| formula | symmetry | system | functional | remark | result |
|---|---|---|---|---|---|
| ilmenite-type zinc metatitanate | - | under uniaxial strain of +1% in the [0001] direction, other dimensions fixed | revTPSS | - | direction-averaged hole mass mh (harmonic mean) 1.407 m₀ |
| NaK3ZrSe2S2 | Cmm2 | - | r2SCAN+SOC | doubtful | direction-averaged hole mass mh (harmonic mean) 5.163 m₀ |
| Bi2AgS3Cl | P21/m, #11 | - | DFT-PBEsol | doubtful | direction-averaged hole mass mh (harmonic mean) 0.499 m₀ |
| SiH8 | I-4m2, #119 | pressurized to 0.5 GPa | rev-vdW-DF2 | - | direction-averaged hole mass mh (harmonic mean) 2.786 m₀ |
| PbBi2O5 | Cmc21, #36 | - | DFT (LDA) | doubtful | direction-averaged hole mass mh (harmonic mean) 2.184 m₀ |
| Mg2SnPbSe4 | R3m, #160 | - | DFT-PBEsol | doubtful: the gap is so narrow that the bands may be inverted | direction-averaged hole mass mh (harmonic mean) 0.188 m₀ |
| C18H16Cl2N4Pd | P-1, #2 | pressurized to 0.5 GPa | DFT (r2SCAN) | doubtful | direction-averaged hole mass mh (harmonic mean) 7.426 m₀ |
| C3H5NS2 | P-1, #2 | pressurized to 1.5 GPa | DFT (r2SCAN) | - | direction-averaged hole mass mh (harmonic mean) 1.153 m₀ |
| Zn3Be3SeTe5 | P3m1, #156 | - | DFT (LDA) | - | direction-averaged hole mass mh (harmonic mean) 0.315 m₀ |
| Sb2SeS2 | - | isolated sheet, in-plane strain: -1.5%, biaxial | PBEsol+D3(BJ) | - | direction-averaged hole mass mh (harmonic mean) 0.650 m₀ |
| CO2 (carbon dioxide) | Pa-3, #205 | pressurized to 1.5 GPa | r2SCAN+D3(BJ) | doubtful | direction-averaged hole mass mh (harmonic mean) 3.811 m₀ |
| Sn2GeSeTe2 | P3m1, #156 | - | DFT (r2SCAN) | - | direction-averaged hole mass mh (harmonic mean) 0.225 m₀ |
| SnAl2SrO6 | R32, #155 | - | mBJ | - | direction-averaged hole mass mh (harmonic mean) 2.300 m₀ |
| Ga2CaSe2Te2 | Cccm, #66 | - | DFT (r2SCAN) | - | direction-averaged hole mass mh (harmonic mean) 0.544 m₀ |
| CuLaCa2Se4 | Cmmm, #65 | - | hybrid DFT (HSE06) | doubtful | direction-averaged hole mass mh (harmonic mean) 0.500 m₀ |
| tetragonal zircon BiVO4 | I41/amd | +1.6% biaxial strain in the (100) plane, other dimensions held | DFT-PBEsol | - | direction-averaged hole mass mh (harmonic mean) 0.861 m₀; strain energy 6.516 meV atom⁻¹; mean biaxial stress (tension positive) 4.762 GPa |
| CdCu2SiSe3Te | Cm, #8 | - | DFT-PBEsol | - | direction-averaged hole mass mh (harmonic mean) 0.152 m₀ |
| AlGaIn4Sb6 | Cm, #8 | - | DFT (r2SCAN) | doubtful: the gap is so narrow that the bands may be inverted | direction-averaged hole mass mh (harmonic mean) 0.047 m₀ |
| Cd3PbS4 | Pm, #6 | - | PBEsol+D3(BJ) | - | direction-averaged hole mass mh (harmonic mean) 0.845 m₀ |
| orthorhombic tridymite (SiO2) | C2221 | +2% uniaxial strain along [100], other dimensions held | MS-B86bl | doubtful | direction-averaged hole mass mh (harmonic mean) 2.085 m₀ |
| Ga2AlAg3S6 | P31c, #159 | +1.6% [11-20] uniaxial strain | DFT (r2SCAN) | - | direction-averaged hole mass mh (harmonic mean) 0.654 m₀; strain energy 0.854 meV atom⁻¹; uniaxial stress σ (positive in tension) 0.866 GPa |
| C10H4Cl5NO2S | P-1, #2 | -1% [001] uniaxial strain | r2SCAN+D3(BJ) | doubtful | direction-averaged hole mass mh (harmonic mean) 3.482 m₀ |
| BaSb3 | P21/c, #14 | - | vdW-DF-C09 | doubtful: the gap is so narrow that the bands may be inverted | direction-averaged hole mass mh (harmonic mean) 0.312 m₀ |
| C4H9PO4S | Pc, #7 | - | rVV10 | doubtful: the cell isn't fully relaxed | direction-averaged hole mass mh (harmonic mean) 1.782 m₀ |
| C18H4Cl4Sb4S4 | P-1 | - | rVV10 | doubtful: the cells may differ in a second way, such as a distortion that only some of them made, so their differences needn't come from the stated change | direction-averaged hole mass mh (harmonic mean) 2.717 m₀ |
| Al5InP2Sb4 | Cm, #8 | - | r2SCAN-L | - | direction-averaged hole mass mh (harmonic mean) 0.223 m₀ |
| CuYGeS3 | P21/m, #11 | - | DFT-PBEsol | - | direction-averaged hole mass mh (harmonic mean) 1.028 m₀; modulus of rigidity (Hill average) 23.25 GPa; Hill-averaged Young's modulus 59.80 GPa; Voigt-Reuss-Hill Poisson ratio ν_VRH 0.286; polycrystalline longitudinal sound velocity 4.181 km s⁻¹ |
| Te2Se | P63mc, #186 | under uniaxial strain of +3% in the [0001] direction, other dimensions fixed | rev-vdW-DF2 | - | direction-averaged hole mass mh (harmonic mean) 0.270 m₀; strain energy 2.727 meV atom⁻¹; uniaxial stress σ (positive in tension) 0.938 GPa |
| ordered AlP0.4As0.2Sb0.4 | R3m, #160 | ordered R3m structure with 21% unlike-atom pairs | DFT (r2SCAN) | - | direction-averaged hole mass mh (harmonic mean) 0.318 m₀; total energy with respect to the R3m configuration with 29% unlike-atom pairs -0.259 meV atom⁻¹ |
| Pb3Mg2Se4Te | Imm2, #44 | - | DFT-PBEsol | - | direction-averaged hole mass mh (harmonic mean) 0.980 m₀ |
| Sn3MgO4 | I4mm, #107 | - | DFT (r2SCAN) | - | direction-averaged hole mass mh (harmonic mean) 1.571 m₀ |
| C13H10N4O5 | C2, #5 | - | HISS | doubtful | direction-averaged hole mass mh (harmonic mean) 4.346 m₀ |